Computed values

Formula  System  Functional  Remark  Result
gas-phase protolysis CuCl + CH3CH(CH3)OH → Cu(CH3CH(CH3)O) + HCl  -  collision-limit rate theory on PW6B95-D3(BJ)//ωB97X-D3(BJ)  the same calculation in ωB97M-V missed its lab check on rates; no saddle was found, and the real rate may be far lower; the pair may be trapped as a complex  upper bound on log10(k_∞/cm³ molecule⁻¹ s⁻¹) at 100 °C -26.9; upper bound on log10(k_∞/cm³ molecule⁻¹ s⁻¹) at 200 °C -23.3; upper bound on log10(k_∞/cm³ molecule⁻¹ s⁻¹) at 300 °C -21.0; upper bound on log10(k_∞/cm³ molecule⁻¹ s⁻¹) at 400 °C -19.4
gas-phase ligand exchange between Hf(CH3O)4 and BH3 to form HfH(CH3O)3 and BH2OCH3  -  collision-limit rate theory on PBE0-D3(BJ)//ωB97X-D3(BJ)  not checked against measurements; no saddle was found, and the real rate may be far lower; the pair may be trapped as a complex  upper bound on log10(k_∞/cm³ molecule⁻¹ s⁻¹) at 100 °C -9.3; upper bound on log10(k_∞/cm³ molecule⁻¹ s⁻¹) at 200 °C -9.2; upper bound on log10(k_∞/cm³ molecule⁻¹ s⁻¹) at 300 °C -9.2; upper bound on log10(k_∞/cm³ molecule⁻¹ s⁻¹) at 400 °C -9.1
the gas-phase abstraction IrF6 + SiH3 → IrF5 + SiH3F  -  collision theory for hard spheres 5 Å across  not checked against measurements; no saddle was found, and the real rate may be far lower; one step's saddle wasn't found in DFT  upper bound on log10(k_∞/cm³ molecule⁻¹ s⁻¹) at 100 °C -9.4; upper bound on log10(k_∞/cm³ molecule⁻¹ s⁻¹) at 200 °C -9.3; upper bound on log10(k_∞/cm³ molecule⁻¹ s⁻¹) at 300 °C -9.3; upper bound on log10(k_∞/cm³ molecule⁻¹ s⁻¹) at 400 °C -9.3
reaction of CuI with CH3OH to form Cu(CH3O) and HI in the gas phase  -  collision-limit rate theory on PBE0-D3(BJ)//ωB97X-D3(BJ)  the same calculation in ωB97M-V missed its lab check on rates; no saddle was found, and the real rate may be far lower  upper bound on log10(k_∞/cm³ molecule⁻¹ s⁻¹) at 100 °C -34.2; upper bound on log10(k_∞/cm³ molecule⁻¹ s⁻¹) at 200 °C -29.0; upper bound on log10(k_∞/cm³ molecule⁻¹ s⁻¹) at 300 °C -25.5; upper bound on log10(k_∞/cm³ molecule⁻¹ s⁻¹) at 400 °C -23.1
the gas-phase ligand exchange WOF4 + AlCl3 → WOClF3 + AlCl2F  -  collision-limit rate theory on CCSD(T)//ωB97X-D3(BJ)  not checked against measurements; no saddle was found, and the real rate may be far lower  upper bound on log10(k_∞/cm³ molecule⁻¹ s⁻¹) at 100 °C -9.6; upper bound on log10(k_∞/cm³ molecule⁻¹ s⁻¹) at 200 °C -9.6; upper bound on log10(k_∞/cm³ molecule⁻¹ s⁻¹) at 300 °C -9.6; upper bound on log10(k_∞/cm³ molecule⁻¹ s⁻¹) at 400 °C -9.5
gas-phase ligand exchange Al(CH3)2Cl + Al(CH3)2Cl → Al(CH3)Cl2 + Al(CH3)3  -  collision-limit rate theory on CCSD(T)//ωB97X-D3(BJ)  not checked against measurements; no saddle was found, and the real rate may be far lower  upper bound on log10(k_∞/cm³ molecule⁻¹ s⁻¹) at 100 °C -12.2; upper bound on log10(k_∞/cm³ molecule⁻¹ s⁻¹) at 200 °C -11.7; upper bound on log10(k_∞/cm³ molecule⁻¹ s⁻¹) at 300 °C -11.3; upper bound on log10(k_∞/cm³ molecule⁻¹ s⁻¹) at 400 °C -11.1
gas-phase ligand-exchange reaction ZrF4 + SiH3N(CH3)2 → Zr(N(CH3)2)F3 + SiH3F  -  collision-limit rate theory on r2SCAN-D4//ωB97X-D3(BJ)  not checked against measurements; no saddle was found, and the real rate may be far lower; a second search found a slower path, over a saddle  upper bound on log10(k_∞/cm³ molecule⁻¹ s⁻¹) at 100 °C -12.3; upper bound on log10(k_∞/cm³ molecule⁻¹ s⁻¹) at 200 °C -11.6; upper bound on log10(k_∞/cm³ molecule⁻¹ s⁻¹) at 300 °C -11.2; upper bound on log10(k_∞/cm³ molecule⁻¹ s⁻¹) at 400 °C -10.9
gas-phase ligand exchange between AlCl3 and AlI3 to form AlCl2I and AlClI2  -  collision theory for hard spheres 5 Å across  not checked against measurements; no saddle was found, and the real rate may be far lower  upper bound on log10(k_∞/cm³ molecule⁻¹ s⁻¹) at 100 °C -9.7; upper bound on log10(k_∞/cm³ molecule⁻¹ s⁻¹) at 200 °C -9.7; upper bound on log10(k_∞/cm³ molecule⁻¹ s⁻¹) at 300 °C -9.6; upper bound on log10(k_∞/cm³ molecule⁻¹ s⁻¹) at 400 °C -9.6
gas-phase reaction CoCp(CO) + SiH(OSiH3)3 → CoH(Si(OSiH3)3)Cp(CO)  second reactant: a molecular model of a hydride; surface modeled: silica  collision-limit rate theory on PW6B95-D3(BJ)//ωB97X-D3(BJ)  not checked against measurements; no saddle was found, and the real rate may be far lower; needs a change of spin, so may be far slower; the bond is only partly broken in the product  common logarithm of an upper bound on the second-order rate constant in cm³/molecule/s (100 °C, singlet reaction path, infinite-pressure limit) -9.6; common logarithm of an upper bound on the second-order rate constant in cm³/molecule/s (200 °C, singlet reaction path, infinite-pressure limit) -9.8; common logarithm of an upper bound on the second-order rate constant in cm³/molecule/s (300 °C, singlet reaction path, infinite-pressure limit) -10.7; common logarithm of an upper bound on the second-order rate constant in cm³/molecule/s (400 °C, singlet reaction path, infinite-pressure limit) -11.5
gas-phase protolysis Rh(Me-amd)(CO)2 + HI → RhI(CO)2 + HMe-amd  HMe-amd: N,N'-dimethylacetamidine, Me-amd: N,N'-dimethylacetamidinate  collision-limit rate theory on PW6B95-D3(BJ)//ωB97X-D3(BJ)  the same calculation in ωB97M-V missed its lab check on rates; no saddle was found, and the real rate may be far lower; the pair may be trapped as a complex  upper bound on log10(k_∞/cm³ molecule⁻¹ s⁻¹) at 100 °C -9.7; upper bound on log10(k_∞/cm³ molecule⁻¹ s⁻¹) at 200 °C -9.6; upper bound on log10(k_∞/cm³ molecule⁻¹ s⁻¹) at 300 °C -9.5; upper bound on log10(k_∞/cm³ molecule⁻¹ s⁻¹) at 400 °C -9.5
gas-phase ligand exchange between WCl5 and AlI3 to form WCl4I and AlClI2  -  collision theory for hard spheres 5 Å across  not checked against measurements; no saddle was found, and the real rate may be far lower  upper bound on log10(k_∞/cm³ molecule⁻¹ s⁻¹) at 100 °C -9.8; upper bound on log10(k_∞/cm³ molecule⁻¹ s⁻¹) at 200 °C -9.7; upper bound on log10(k_∞/cm³ molecule⁻¹ s⁻¹) at 300 °C -9.7; upper bound on log10(k_∞/cm³ molecule⁻¹ s⁻¹) at 400 °C -9.7
gas-phase ligand exchange between MoO2Br2 and Al(CH3)2Cl to form MoO2BrCl and Al(CH3)2Br  -  collision-limit rate theory on PW6B95-D3(BJ)//ωB97X-D3(BJ)  not checked against measurements; no saddle was found, and the real rate may be far lower  upper bound on log10(k_∞/cm³ molecule⁻¹ s⁻¹) at 100 °C -10.3; upper bound on log10(k_∞/cm³ molecule⁻¹ s⁻¹) at 200 °C -10.1; upper bound on log10(k_∞/cm³ molecule⁻¹ s⁻¹) at 300 °C -10.0; upper bound on log10(k_∞/cm³ molecule⁻¹ s⁻¹) at 400 °C -9.9
gas-phase abstraction Pt(CH3)2(cod) + Cl → Pt(cyclo[CH2CH2CHCHCH2CHCHCH])(CH3)2 + HCl  cod: 1,5-cyclooctadiene  collision theory for hard spheres 5 Å across  not checked against measurements; no saddle was found, and the real rate may be far lower  upper bound on log10(k_∞/cm³ molecule⁻¹ s⁻¹) at 100 °C -9.4; upper bound on log10(k_∞/cm³ molecule⁻¹ s⁻¹) at 200 °C -9.4; upper bound on log10(k_∞/cm³ molecule⁻¹ s⁻¹) at 300 °C -9.3; upper bound on log10(k_∞/cm³ molecule⁻¹ s⁻¹) at 400 °C -9.3
gas-phase ligand exchange between GaF3 and AlH(CH3)2 to form GaHF2 and Al(CH3)2F  -  collision theory for hard spheres 5 Å across  not checked against measurements; no saddle was found, and the real rate may be far lower; the pair may be trapped as a complex  upper bound on log10(k_∞/cm³ molecule⁻¹ s⁻¹) at 100 °C -9.5; upper bound on log10(k_∞/cm³ molecule⁻¹ s⁻¹) at 200 °C -9.4; upper bound on log10(k_∞/cm³ molecule⁻¹ s⁻¹) at 300 °C -9.4; upper bound on log10(k_∞/cm³ molecule⁻¹ s⁻¹) at 400 °C -9.3
gas-phase ligand exchange between TaCl5 and AlI3 to form TaCl4I and AlClI2  -  collision-limit rate theory on ωB97M-V//ωB97X-D3(BJ)  not checked against measurements; no saddle was found, and the real rate may be far lower  upper bound on log10(k_∞/cm³ molecule⁻¹ s⁻¹) at 100 °C -10.0; upper bound on log10(k_∞/cm³ molecule⁻¹ s⁻¹) at 200 °C -9.9; upper bound on log10(k_∞/cm³ molecule⁻¹ s⁻¹) at 300 °C -9.8; upper bound on log10(k_∞/cm³ molecule⁻¹ s⁻¹) at 400 °C -9.8
gas-phase oxidative addition Ru(PhEt) + SiH4 → RuH(PhEt)(SiH3)  PhEt: ethylbenzene  collision theory for hard spheres 5 Å across  not checked against measurements; no saddle was found, and the real rate may be far lower; needs a change of spin, so may be far slower; may be far slower at low pressure  decadic logarithm of an upper limit on the high-pressure rate constant k_∞ (cm³ molecule⁻¹ s⁻¹) on the triplet potential energy surface at 100 °C -9.4; decadic logarithm of an upper limit on the high-pressure rate constant k_∞ (cm³ molecule⁻¹ s⁻¹) on the triplet potential energy surface at 200 °C -9.3; decadic logarithm of an upper limit on the high-pressure rate constant k_∞ (cm³ molecule⁻¹ s⁻¹) on the triplet potential energy surface at 300 °C -9.3; decadic logarithm of an upper limit on the high-pressure rate constant k_∞ (cm³ molecule⁻¹ s⁻¹) on the triplet potential energy surface at 400 °C -9.3
reaction of InCl3 with CH3OH to form In(CH3O)Cl2 and HCl in the gas phase  -  collision-limit rate theory on r2SCAN-D4//ωB97X-D3(BJ)  the same calculation in ωB97M-V missed its lab check on rates; no saddle was found, and the real rate may be far lower  upper bound on log10(k_∞/cm³ molecule⁻¹ s⁻¹) at 100 °C -20.0; upper bound on log10(k_∞/cm³ molecule⁻¹ s⁻¹) at 200 °C -17.8; upper bound on log10(k_∞/cm³ molecule⁻¹ s⁻¹) at 300 °C -16.3; upper bound on log10(k_∞/cm³ molecule⁻¹ s⁻¹) at 400 °C -15.2
gas-phase abstraction Ti(N(CH3)2)4 + OH → Ti(CH3NCH2)(N(CH3)2)3 + H2O  -  collision theory for hard spheres 5 Å across  not checked against measurements; no saddle was found, and the real rate may be far lower  upper bound on log10(k_∞/cm³ molecule⁻¹ s⁻¹) at 100 °C -9.3; upper bound on log10(k_∞/cm³ molecule⁻¹ s⁻¹) at 200 °C -9.2; upper bound on log10(k_∞/cm³ molecule⁻¹ s⁻¹) at 300 °C -9.2; upper bound on log10(k_∞/cm³ molecule⁻¹ s⁻¹) at 400 °C -9.1
abstraction reaction SiH4 + Br → SiH3 + HBr in the gas phase  -  collision-limit rate theory on CCSD(T)//ωB97X-D3(BJ)  this method's rates of abstraction were about tenfold off measurements; no saddle was found, and the real rate may be far lower  upper bound on log10(k_∞/cm³ molecule⁻¹ s⁻¹) at 100 °C -10.1; upper bound on log10(k_∞/cm³ molecule⁻¹ s⁻¹) at 200 °C -9.6; upper bound on log10(k_∞/cm³ molecule⁻¹ s⁻¹) at 300 °C -9.4; upper bound on log10(k_∞/cm³ molecule⁻¹ s⁻¹) at 400 °C -9.3
abstraction reaction TiCl3 + H → TiCl2 + HCl in the gas phase  -  collision-limit rate theory on ωB97M-V//ωB97X-D3(BJ)  not checked against measurements; no saddle was found, and the real rate may be far lower; one step's saddle wasn't found in DFT  upper bound on log10(k_∞/cm³ molecule⁻¹ s⁻¹) at 100 °C -8.7; upper bound on log10(k_∞/cm³ molecule⁻¹ s⁻¹) at 200 °C -8.6; upper bound on log10(k_∞/cm³ molecule⁻¹ s⁻¹) at 300 °C -8.6; upper bound on log10(k_∞/cm³ molecule⁻¹ s⁻¹) at 400 °C -8.5
the gas-phase oxidative addition Rh(CH2CHCH2)(CO) + SiH4 → RhH(CH2CHCH2)(SiH3)(CO)  -  collision theory for hard spheres 5 Å across  not checked against measurements; no saddle was found, and the real rate may be far lower; may be far slower at low pressure  upper bound on log10(k_∞/cm³ molecule⁻¹ s⁻¹) at 100 °C -9.4; upper bound on log10(k_∞/cm³ molecule⁻¹ s⁻¹) at 200 °C -9.3; upper bound on log10(k_∞/cm³ molecule⁻¹ s⁻¹) at 300 °C -9.3; upper bound on log10(k_∞/cm³ molecule⁻¹ s⁻¹) at 400 °C -9.2
gas-phase oxidative addition RhCp(CO) + HI → RhHCpI(CO)  -  collision theory for hard spheres 5 Å across  not checked against measurements; no saddle was found, and the real rate may be far lower; may be far slower at low pressure  upper bound on log10(k_∞/cm³ molecule⁻¹ s⁻¹) at 100 °C -9.6; upper bound on log10(k_∞/cm³ molecule⁻¹ s⁻¹) at 200 °C -9.5; upper bound on log10(k_∞/cm³ molecule⁻¹ s⁻¹) at 300 °C -9.5; upper bound on log10(k_∞/cm³ molecule⁻¹ s⁻¹) at 400 °C -9.5
reaction of Al(CH3)2Cl with H2O2 to form Al(CH3)2(OOH) and HCl in the gas phase  -  collision-limit rate theory on PBE0-D3(BJ)//ωB97X-D3(BJ)  the same calculation in ωB97M-V missed its lab check on rates; no saddle was found, and the real rate may be far lower  upper bound on log10(k_∞/cm³ molecule⁻¹ s⁻¹) at 100 °C -14.0; upper bound on log10(k_∞/cm³ molecule⁻¹ s⁻¹) at 200 °C -13.2; upper bound on log10(k_∞/cm³ molecule⁻¹ s⁻¹) at 300 °C -12.7; upper bound on log10(k_∞/cm³ molecule⁻¹ s⁻¹) at 400 °C -12.3
reaction of ScBr3 with CH3OH to form Sc(CH3O)Br2 and HBr in the gas phase  -  collision-limit rate theory on ωB97M-V//ωB97X-D3(BJ)  this method missed its lab check on rates; no saddle was found, and the real rate may be far lower; the pair may be trapped as a complex  upper bound on log10(k_∞/cm³ molecule⁻¹ s⁻¹) at 100 °C -10.2; upper bound on log10(k_∞/cm³ molecule⁻¹ s⁻¹) at 200 °C -10.1; upper bound on log10(k_∞/cm³ molecule⁻¹ s⁻¹) at 300 °C -9.9; upper bound on log10(k_∞/cm³ molecule⁻¹ s⁻¹) at 400 °C -9.9
gas-phase oxidative addition (OA) step [Rh(acac)(CO)] + SiH2Cl2 → [RhH(SiHCl2)(acac)(CO)]  acac: acetylacetonate  collision theory for hard spheres 5 Å across  not checked against measurements; no saddle was found, and the real rate may be far lower; may be far slower at low pressure  upper bound on log10(k_∞/cm³ molecule⁻¹ s⁻¹) at 100 °C -9.6; upper bound on log10(k_∞/cm³ molecule⁻¹ s⁻¹) at 200 °C -9.5; upper bound on log10(k_∞/cm³ molecule⁻¹ s⁻¹) at 300 °C -9.5; upper bound on log10(k_∞/cm³ molecule⁻¹ s⁻¹) at 400 °C -9.5
gas-phase ligand exchange between AlF3 and Al(CH3)2Cl to form AlClF2 and Al(CH3)2F  -  collision-limit rate theory on PW6B95-D3(BJ)//ωB97X-D3(BJ)  not checked against measurements; no saddle was found, and the real rate may be far lower; the pair may be trapped as a complex  upper bound on log10(k_∞/cm³ molecule⁻¹ s⁻¹) at 100 °C -9.6; upper bound on log10(k_∞/cm³ molecule⁻¹ s⁻¹) at 200 °C -9.5; upper bound on log10(k_∞/cm³ molecule⁻¹ s⁻¹) at 300 °C -9.5; upper bound on log10(k_∞/cm³ molecule⁻¹ s⁻¹) at 400 °C -9.4
gas-phase protolysis CuCl + HN(CH3)2 → Cu(N(CH3)2) + HCl  -  collision-limit rate theory on PBE0-D3(BJ)//ωB97X-D3(BJ)  the same calculation in ωB97M-V missed its lab check on rates; no saddle was found, and the real rate may be far lower; the pair may be trapped as a complex  upper bound on log10(k_∞/cm³ molecule⁻¹ s⁻¹) at 100 °C -30.1; upper bound on log10(k_∞/cm³ molecule⁻¹ s⁻¹) at 200 °C -25.7; upper bound on log10(k_∞/cm³ molecule⁻¹ s⁻¹) at 300 °C -22.8; upper bound on log10(k_∞/cm³ molecule⁻¹ s⁻¹) at 400 °C -20.8
reaction ScBr3(g) + SiH2Cl2(g) → Sc(SiHCl2)Br2(g) + HBr(g)  -  collision-limit rate theory on PBE0-D3(BJ)//ωB97X-D3(BJ)  not checked against measurements; no saddle was found, and the real rate may be far lower  upper bound on log10(k_∞/cm³ molecule⁻¹ s⁻¹) at 100 °C -30.1; upper bound on log10(k_∞/cm³ molecule⁻¹ s⁻¹) at 200 °C -25.8; upper bound on log10(k_∞/cm³ molecule⁻¹ s⁻¹) at 300 °C -23.0; upper bound on log10(k_∞/cm³ molecule⁻¹ s⁻¹) at 400 °C -21.0
gas-phase ligand exchange between WBr5 and BH3 to form WHBr4 and BH2Br  -  collision theory for hard spheres 5 Å across  not checked against measurements; no saddle was found, and the real rate may be far lower; a second search found a slower path, over a saddle  upper bound on log10(k_∞/cm³ molecule⁻¹ s⁻¹) at 100 °C -9.2; upper bound on log10(k_∞/cm³ molecule⁻¹ s⁻¹) at 200 °C -9.2; upper bound on log10(k_∞/cm³ molecule⁻¹ s⁻¹) at 300 °C -9.1; upper bound on log10(k_∞/cm³ molecule⁻¹ s⁻¹) at 400 °C -9.1
gas-phase ligand exchange between CoCl2 and AlH3 to form CoHCl and AlH2Cl  -  collision-limit rate theory on PW6B95-D3(BJ)//ωB97X-D3(BJ)  not checked against measurements; no saddle was found, and the real rate may be far lower; the pair may be trapped as a complex  upper bound on log10(k_∞/cm³ molecule⁻¹ s⁻¹) at 100 °C -9.4; upper bound on log10(k_∞/cm³ molecule⁻¹ s⁻¹) at 200 °C -9.3; upper bound on log10(k_∞/cm³ molecule⁻¹ s⁻¹) at 300 °C -9.3; upper bound on log10(k_∞/cm³ molecule⁻¹ s⁻¹) at 400 °C -9.2
the gas-phase ligand exchange Nb(CH3)3Cl2 + AlCl3 → Nb(CH3)2Cl3 + Al(CH3)Cl2  -  collision theory for hard spheres 5 Å across  not checked against measurements; no saddle was found, and the real rate may be far lower  upper bound on log10(k_∞/cm³ molecule⁻¹ s⁻¹) at 100 °C -9.6; upper bound on log10(k_∞/cm³ molecule⁻¹ s⁻¹) at 200 °C -9.6; upper bound on log10(k_∞/cm³ molecule⁻¹ s⁻¹) at 300 °C -9.5; upper bound on log10(k_∞/cm³ molecule⁻¹ s⁻¹) at 400 °C -9.5
gas-phase ligand exchange between IrF6 and AlI3 to form IrF5I and AlFI2  -  collision theory for hard spheres 5 Å across  not checked against measurements; no saddle was found, and the real rate may be far lower; one step's saddle wasn't found in DFT  upper bound on log10(k_∞/cm³ molecule⁻¹ s⁻¹) at 100 °C -9.8; upper bound on log10(k_∞/cm³ molecule⁻¹ s⁻¹) at 200 °C -9.7; upper bound on log10(k_∞/cm³ molecule⁻¹ s⁻¹) at 300 °C -9.7; upper bound on log10(k_∞/cm³ molecule⁻¹ s⁻¹) at 400 °C -9.6